LaGa$_{2}$H [P3m1] | PBE | cell volume per atom 18.1 Å^3/atom
Sr$_{3}$NiRu$_{2}$O$_{9}$ [P-3c1] | HSE06 | formation enthalpy -1.95 eV atom⁻¹
ordered GdMg$_{0.5}$Hg$_{0.5}$ [Fm-3m] | r2SCAN | formation enthalpy -0.29 eV atom⁻¹
LuRuO$_{4}$ [Cm] | r2SCAN | total magnetic moment per atom 0.00 μ_B/atom
Hf$_{5}$FeTe$_{2}$ [I4/mcm] | r²SCAN+rVV10 | highest magnetic moment on any atom 2.55 Bohr magnetons | saturation magnetic polarisation J$_{s}$ 0.17 T | absolute spin polarisation at the Fermi level 4 % | energy advantage of parallel spin alignment over the best alternative arrangement 29 meV per magnetic atom
Eu$_{2}$IrPt [Amm2] | r2SCAN | formation enthalpy -0.66 eV atom⁻¹
K2PtAs2 [Cmmm] | r²SCAN+rVV10 | crystal density 5.19 g/cm^3 | cohesive energy of the solid 3.34 eV atom⁻¹ | density of states at the Fermi energy 0.603 per eV per atom
Cs$_{3}$Cr$_{3}$Hg$_{4}$Sb$_{5}$ [Amm2] | r2SCAN | total magnetic moment per atom 0.00 μ_B/atom
Tl$_{2}$PdSnSe$_{4}$ [I4/mcm] | r²SCAN+rVV10 | calculated band-gap energy 0.18 eV
Rh2TlBi [P-6m2] | r2SCAN | formation enthalpy -0.07 eV atom⁻¹
Fe$_{6}$ZnInH$_{2}$ [Fm-3m], transition: Curie | PBE | magnetic disordering energy 189 meV per spin | local magnetic moment ratio m$_{disordered}$/m$_{ordered}$ 93 % | pressure change on spin disordering 0.2 GPa
RbGd$_{2}$F$_{7}$ [Aem2] | PBE | highest magnetic moment on any atom 6.83 Bohr magnetons | saturation magnetic polarisation J$_{s}$ 1.08 T | energy advantage of parallel spin alignment over the best alternative arrangement 0.0 meV per magnetic atom